Computed values

Formula & Space group & Method & Result \\
\hline
LaNi$_3$Pt$_2$ & P6/mmm & r²SCAN & Ni-projected spin moment magnitude from a calculation with spin-orbit coupling 0.67 Bohr magnetons; Pt-projected spin moment magnitude from a calculation with spin-orbit coupling 0.15 Bohr magnetons; total m$_s$ (with SOC) 1.96 μB per formula unit \\
K3FeOs2O9 & P-3m1 & r²SCAN+U & E$_f$ -1.60 eV/atom \\
Ce$_3$Cs$_4$LaSe$_8$ & R-3m & r²SCAN+rVV10 & fully spin-polarised energy range at the top of the valence band 0.02 eV; fully spin-polarised energy range at the bottom of the conduction band 0.03 eV \\
Br$_4$O$_2$PuRb$_2$ & C2/m & r²SCAN+U & modulus of the oxygen nuclear quadrupole coupling e²Qq/h 1.47 MHz; O NQR frequency ν$_{NQR}$ (highest line) 0.441 MHz; V$_{zz}$ at the Br nucleus 11.9 ×10²¹ V/m²; electric field gradient asymmetry η at the bromine nucleus 0.85; modulus of the bromine nuclear quadrupole coupling e²Qq/h 88.9 MHz; Br NQR frequency ν$_{NQR}$ (highest line) 49.5 MHz \\
ScTiAg & P4/nmm & r²SCAN & maximum sphere-projected spin moment 0.80 Bohr magnetons \\
HfIrNi$_2$ & P4/mmm & r²SCAN & Ni-projected spin moment magnitude from a calculation with spin-orbit coupling 0.27 Bohr magnetons; total m$_s$ (with SOC) 0.49 μB per formula unit \\
AgCsH$_2$ & I-42d & r²SCAN shifted to the HSE06 gap & photon energy hν at the 1 per micron onset of direct absorption 3.57 eV; computed onset–gap separation (E$_{onset}$ − E$_{gap}$) 0.03 eV; photon energy hν at the 10 per micron onset of direct absorption 4.07 eV; coefficient of direct absorption for 589 nm light 0.00 per μm; theoretical maximum power conversion efficiency of a 0.5 μm thick solar cell from direct absorption 1.0 % \\
CeNi$_5$Sn & P6$_3$/mmc & r²SCAN & 5d-projected electron count per Ce site in the occupied bands 2.8; occupied Ce 5d band center relative to the Fermi level -3.04 eV; 4f-projected electron count per Ce site in the occupied bands 1.1; occupied Ce 4f band center relative to the Fermi level -0.95 eV; 3d-projected electron count per Ni site in the occupied bands 8.8; occupied Ni 3d band center relative to the Fermi level -1.87 eV \\
N$_3$Ta$_4$Y$_2$Zn$_3$ & C2/c & r²SCAN & ħω_p 2.14 eV; root-mean-square Fermi velocity 2.41 ×10⁵ m/s; bulk resistivity × electron mean free path 27.9 ×10⁻¹⁶ Ω m²; minimum plasma frequency 2.06 eV; maximum plasma energy ħω_p 2.25 eV; electrical resistivity times electron mean free path (ρ·λ) for transport along the best axis 25.8 ×10⁻¹⁶ Ω m² \\
Y4W2Al3C3 & C2/c & r²SCAN & minimum tungsten–carbon bond distance d$_{min}$ 2.09 Å; minimum yttrium–carbon bond distance d$_{min}$ 2.46 Å; shortest Al–Al bond length 2.56 Å \\
AlCuPdTi & F-43m & r²SCAN & Bader volume averaged over Ti sites 9.9 Å3; Bader volume averaged over Pd sites 22.5 Å3; Bader volume averaged over Cu sites 15.8 Å3; Bader volume averaged over Al sites 8.7 Å3 \\
BaBrO$_4$Tc & C2/m & r²SCAN+rVV10 & m*$_h$,∥c 0.74 m_e \\